Task: estimate the HSE06 result for MgInSbSe in No. 31.
Answer: computed minimum direct energy gap 1.21 eV

Q: What does HSE06 give for TlIn2I3 in P-3m1?
A: The computed minimum direct energy gap is 1.71 eV.

Task: estimate the HSE06 result for B2P2O7F2 in No. 147.
Answer: computed minimum direct energy gap 8.63 eV

Task: estimate the HSE06 result for Cs2CdSnSe4 in No. 15.
Answer: computed minimum direct energy gap 1.88 eV

Q: What does HSE06+D3 give for K2Li2BaBi2 in No. 166?
A: The computed minimum direct energy gap is 1.13 eV and the volumetric mass density is 4.88 g/cc.

Task: estimate the HSE06 result for α-MgH2 in No. 136.
Answer: computed minimum direct energy gap 5.79 eV

Task: estimate the HSE06 result for Ba3Al6Si2O16 in No. 1.
Answer: computed minimum direct energy gap 5.90 eV and computed Eg^SOC 5.90 eV

Q: What does HSE06 give for Cs2KCuSiTe4 in P212121 (no spin)?
A: The computed minimum direct energy gap is 2.19 eV and the volumetric mass density is 4.32 g/cc.

Q: What does r2SCAN give for Ag3In4AsS6 in R3?
A: The computed minimum direct energy gap is 0.80 eV.

Q: What does r²SCANh give for FeSe in No. 119?
A: The computed minimum direct energy gap is 2.11 eV, the volumetric mass density is 4.83 g/cc and the energy relative to the most stable decomposition products is 10 meV per atom.
When FeSe (P4/nmm) is measured, the density is 6.7 g/cm³ (300 K).

Q: What does r2SCAN give for ZnHfF6 in No. 148?
A: The computed minimum direct energy gap is 7.43 eV.

Q: What does HSE06 give for BaSrInSbO6 in R3?
A: The computed minimum direct energy gap is 3.27 eV, the volumetric mass density is 6.72 g/cc and the energy relative to the most stable decomposition products is 15 meV per atom.

Q: What does HSE06 give for Be2HfO4 in C222?
A: The computed minimum direct energy gap is 4.52 eV and the computed Eg^SOC is 3.98 eV.

Q: What does HSE06 give for NaMoO2 in No. 2?
A: The computed minimum direct energy gap is 1.94 eV, the volumetric mass density is 5.99 g/cc and the energy relative to the most stable decomposition products is 35 meV per atom.

Task: estimate the HSE06 result for ordered CdIn3SnAs0.5P4.5 in No. 5.
Answer: computed minimum direct energy gap 1.14 eV

Q: What does r2SCAN give for ScRh(BO3)2 in R-3?
A: The computed minimum direct energy gap is 2.23 eV.

Q: What does HSE06 give for NH6AsO4 in No. 122?
A: The computed minimum direct energy gap is 6.45 eV.

Task: estimate the HSE06 result for MoO(SO4) in No. 85.
Answer: computed minimum direct energy gap 1.79 eV

Q: What does HSE06 give for TiO2-OI in No. 61?
A: The computed minimum direct energy gap is 3.62 eV.
Experiment gives it a band gap of 3.2 eV (brookite, approximate).

Q: What does HSE06 give for Ge5P12Se5 in No. 6?
A: The computed minimum direct energy gap is 1.07 eV.

Task: estimate the HSE06 result for PdBr2 in No. 62.
Answer: computed minimum direct energy gap 2.29 eV

Task: estimate the HSE06 result for CaMgCd2Te4 in No. 31.
Answer: computed minimum direct energy gap 2.36 eV, volumetric mass density 4.47 g/cc and energy relative to the most stable decomposition products 79 meV per atom

Task: estimate the r²SCANh result for TiPoO4 in No. 15.
Answer: computed minimum direct energy gap 3.63 eV, computed Eg^SOC 2.98 eV, volumetric mass density 7.56 g/cc and energy relative to the most stable decomposition products 21 meV per atom

Task: estimate the HSE06 result for Mg2CdTe3 in No. 156.
Answer: computed minimum direct energy gap 2.44 eV